Simulation summary

SrZnAsF in P4/nmm | r²SCAN+rVV10 | net magnetization 0.00 μ_B/atom
Er2V2O7 in Fd-3m | r2SCAN (remark: 4f moments left out) | net magnetization 0.18 μ_B/atom
SrBa₃Sb₂O₉ in P1̄ | r2SCAN | net magnetization 0.00 μ_B/atom
Magnéli phase V₅O₉ | PBE0 (remark: the magnetic order is undecided) | net magnetization 0.50 μ_B/atom
Ga₃Sr₂ in Cmcm | r2SCAN | net magnetization 0.00 μ_B/atom
PtLa₂Si₃ in P6/mmm | r2SCAN | net magnetization 0.00 μ_B/atom
La2MnSb4 in P-4m2 | r2SCAN | net magnetization 0.65 μ_B/atom
beta-zirconium chloronitride | r²SCAN+rVV10 | net magnetization 0.00 μ_B/atom